First-principles data

Within r²SCAN+rVV10, Sn2PBr [R-3m] is found to have a density of 5.37 g/cc, an energy relative to competing phases of 98 meV atom⁻¹, a cohesive energy of 3.24 eV atom⁻¹ and a N(EF) of 0.09 per eV per atom.
Within r²SCAN, Be7Os5Sm6 [P63/mcm] is found to have a compression modulus of 105 GPa.
Within r²SCAN+rVV10, Ir3RuZnCu3Te16 [R-3] is found to have a density of 8.76 g/cc, an energy relative to competing phases of 61 meV atom⁻¹, a cohesive energy of 3.68 eV atom⁻¹ and a N(EF) of 0.34 per eV per atom.
Rb2BeSe2 [Ibam] was studied in r²SCAN+rVV10, where its density equals 3.89 g/cc, its energy relative to competing phases equals -42 meV atom⁻¹ and its cohesive energy equals 3.42 eV atom⁻¹.
Within r²SCAN, WRe3C2 [P-6m2] is found to have a formation energy from the elements of -0.09 eV atom⁻¹.
Within an independent-particle absorption spectrum (r²SCAN, shifted to HSE06's gap), Be5Hg2Mg3F20 [I41/a] (gap: HSE06, wavelength: 589, thickness: 500) is found to have a theoretical optical absorption edge minus bandgap of 0.47 eV, an index of refraction at 589 nm of 1.51 and a birefringence (λ = 589 nm) of 0.005.
Within r²SCAN, Sc8Bi3Ba20O28 [Pmmm] is found to have a compression modulus of 69 GPa.
MgSc4Sb4Te [Immm] was studied in r²SCAN+rVV10, where its cell volume per atom equals 25.5 Å^3/atom.
Within HSE, AlGaO3 [R3c] is found to have a formation energy from the elements of -2.54 eV atom⁻¹.
Within r²SCAN, CoPt2 [P63mc] is found to have a density of 17.52 g/cc, an energy relative to competing phases of 47 meV atom⁻¹, a cohesive energy of 5.47 eV atom⁻¹ and a N(EF) of 0.82 per eV per atom.
V5Pa3ThSi3O28 [P1] was studied in r²SCAN, where its density equals 3.78 g/cc, its energy relative to competing phases equals 32 meV atom⁻¹ and its cohesive energy equals 6.63 eV atom⁻¹.
The (100) surface of RbLiO [Cmce] was studied in r²SCAN+rVV10, where its semilocal IP equals 1.65 eV and its χ (semilocal DFT) equals -1.53 eV.
AlKTe2 [I-42d] was studied in r²SCAN+rVV10, where its cell volume per atom equals 35.2 Å^3/atom.
Within r²SCAN, LiCs2Ge3Sb [P213] is found to have a formation energy from the elements of -0.37 eV atom⁻¹.
Within r²SCAN, TcW5As12 [P-1] is found to have a net magnetic moment μ of 0.00 Bohr magnetons per atom.
Y4Sb3Te [Pmmm] was studied in r²SCAN+rVV10, where its surface energy of the most stable facet and termination equals 0.65 J m-2 and its work function of the most stable termination of the lowest-energy surface equals 3.19 eV.